Simulation summary

| Crystal | Space group | Method | Result |
|---|---|---|---|
| triclinic C17H14CoN2O4 | P-1, triclinic | r²SCAN+rVV10 | second-order elastic constant C45 -0.2 GPa; second-order elastic constant C46 -0.1 GPa; second-order elastic constant C56 0.9 GPa |
| Sc3PtC4 | Immm | DFT (r2SCAN) | second-order elastic constant C44 135 GPa; second-order elastic constant C55 108 GPa; second-order elastic constant C66 127 GPa |
| monoclinic La2Ru2CP2 | C2/m, monoclinic | DFT (r2SCAN) | second-order elastic constant C11 250 GPa; second-order elastic constant C12 72.6 GPa; second-order elastic constant C13 69.2 GPa; second-order elastic constant C22 240 GPa; second-order elastic constant C23 99.7 GPa; second-order elastic constant C33 183 GPa |
| aramayoite (Ag3BiSb2S6) | - | DFT (r2SCAN) | second-order elastic constant C24 4.3 GPa; second-order elastic constant C25 0.3 GPa; second-order elastic constant C26 -1.4 GPa; second-order elastic constant C34 1.2 GPa; second-order elastic constant C35 0.7 GPa; second-order elastic constant C36 -1.0 GPa |
| Ca6Cu3N5 | P42mc | DFT (r2SCAN) | second-order elastic constant C11 165 GPa; second-order elastic constant C12 35.4 GPa; second-order elastic constant C13 50.1 GPa; second-order elastic constant C33 123 GPa; second-order elastic constant C44 28.0 GPa; second-order elastic constant C66 25.5 GPa |
| CsCOF3 | P21/c | DFT (r2SCAN) | second-order elastic constant C44 4.7 GPa; second-order elastic constant C55 8.1 GPa; second-order elastic constant C66 2.6 GPa; second-order elastic constant C15 1.1 GPa; second-order elastic constant C25 -0.8 GPa; second-order elastic constant C35 2.0 GPa |
| triclinic C12H12N6O4 | P-1, triclinic | r²SCAN+rVV10 | second-order elastic constant C45 0.2 GPa; second-order elastic constant C46 1.2 GPa; second-order elastic constant C56 -1.2 GPa |
| LaFeTeO6 | P-31c | r²SCAN+U | second-order elastic constant C11 249 GPa; second-order elastic constant C12 123 GPa; second-order elastic constant C13 93.6 GPa; second-order elastic constant C33 175 GPa; second-order elastic constant C44 59.0 GPa; second-order elastic constant C15 24.9 GPa |
| monoclinic scandium gallium oxide Sc3GaO | C2/c, monoclinic | DFT (r2SCAN) | second-order elastic constant C44 59.2 GPa; second-order elastic constant C55 27.9 GPa; second-order elastic constant C66 50.8 GPa; second-order elastic constant C15 8.8 GPa; second-order elastic constant C25 17.8 GPa; second-order elastic constant C35 -19.9 GPa |
| triclinic tantalum sulfide Ta3S5 | P1, triclinic | DFT (r2SCAN) | second-order elastic constant C11 233 GPa; second-order elastic constant C12 51.1 GPa; second-order elastic constant C13 58.7 GPa; second-order elastic constant C22 153 GPa; second-order elastic constant C23 52.1 GPa; second-order elastic constant C33 205 GPa |
| monoclinic vanadium iron boride V11FeB8 | P2/m, monoclinic | DFT (r2SCAN) | second-order elastic constant C44 233 GPa; second-order elastic constant C55 203 GPa; second-order elastic constant C66 232 GPa; second-order elastic constant C15 12.2 GPa; second-order elastic constant C25 -0.6 GPa; second-order elastic constant C35 -12.5 GPa |
| monoclinic scandium tantalum nitride Sc5TaN6 | C2/m, monoclinic | DFT (r2SCAN) | second-order elastic constant C46 2.6 GPa |
| triclinic Ag2CuAsO4 | P1, triclinic | DFT (r2SCAN) | second-order elastic constant C44 26.1 GPa; second-order elastic constant C55 37.2 GPa; second-order elastic constant C66 23.7 GPa; second-order elastic constant C14 -11.9 GPa; second-order elastic constant C15 -11.3 GPa; second-order elastic constant C16 3.1 GPa |
| tetragonal copper gallium iodide CuGaI4 | I-4, tetragonal | r²SCAN+rVV10 | second-order elastic constant C11 21.6 GPa; second-order elastic constant C12 6.1 GPa; second-order elastic constant C13 13.8 GPa; second-order elastic constant C33 27.7 GPa; second-order elastic constant C44 15.8 GPa; second-order elastic constant C66 9.9 GPa |
| ScAu2Ga | P63/mmc | DFT (r2SCAN) | second-order elastic constant C11 192 GPa; second-order elastic constant C12 108 GPa; second-order elastic constant C13 76.7 GPa; second-order elastic constant C33 208 GPa; second-order elastic constant C44 40.9 GPa |
| triclinic strontium platinum oxide SrPt2O4 | P-1, triclinic | DFT (r2SCAN) | second-order elastic constant C11 152 GPa; second-order elastic constant C12 95.6 GPa; second-order elastic constant C13 79.9 GPa; second-order elastic constant C22 259 GPa; second-order elastic constant C23 113 GPa; second-order elastic constant C33 265 GPa |
| orthorhombic La-Ni-Cu compound La2NiCu3 | Pmm2, orthorhombic | DFT (r2SCAN) | second-order elastic constant C11 87.6 GPa; second-order elastic constant C12 56.0 GPa; second-order elastic constant C13 56.1 GPa; second-order elastic constant C22 105 GPa; second-order elastic constant C23 90.9 GPa; second-order elastic constant C33 109 GPa |
| half-Heusler LuNiBi | - | DFT (r2SCAN) | second-order elastic constant C11 185 GPa; second-order elastic constant C12 47.2 GPa; second-order elastic constant C44 52.4 GPa |
| HfTiAs2Te2 | Imm2 | DFT (r2SCAN) | second-order elastic constant C11 158 GPa; second-order elastic constant C12 30.3 GPa; second-order elastic constant C13 64.8 GPa; second-order elastic constant C22 170 GPa; second-order elastic constant C23 42.5 GPa; second-order elastic constant C33 174 GPa |
| orthorhombic magnesium rhodium boride Mg3Rh8B6 | Fmmm, orthorhombic | DFT (r2SCAN) | second-order elastic constant C11 335 GPa; second-order elastic constant C12 111 GPa; second-order elastic constant C13 103 GPa; second-order elastic constant C22 254 GPa; second-order elastic constant C23 112 GPa; second-order elastic constant C33 417 GPa |
| trigonal barium copper zinc arsenide Ba3Cu2Zn2As4 | P-3m1, trigonal | r²SCAN+rVV10 | second-order elastic constant C11 118 GPa; second-order elastic constant C12 31.5 GPa; second-order elastic constant C13 33.5 GPa; second-order elastic constant C33 107 GPa; second-order elastic constant C44 31.9 GPa; second-order elastic constant C14 -4.9 GPa |
| rhombohedral Ba-Zn compound BaZn3 | R-3m, rhombohedral | DFT (r2SCAN) | second-order elastic constant C11 104 GPa; second-order elastic constant C12 27.8 GPa; second-order elastic constant C13 12.6 GPa; second-order elastic constant C33 81.8 GPa; second-order elastic constant C44 5.1 GPa; second-order elastic constant C14 2.9 GPa |
| La3CuGeSe7 | P63 | r²SCAN+rVV10 | second-order elastic constant C11 101 GPa; second-order elastic constant C12 34.0 GPa; second-order elastic constant C13 41.2 GPa; second-order elastic constant C33 88.3 GPa; second-order elastic constant C44 30.9 GPa |
| Ti3Au4Sn4 | I-42m | DFT (r2SCAN) | second-order elastic constant C11 138 GPa; second-order elastic constant C12 94.9 GPa; second-order elastic constant C13 89.8 GPa; second-order elastic constant C33 133 GPa; second-order elastic constant C44 48.9 GPa; second-order elastic constant C66 52.4 GPa |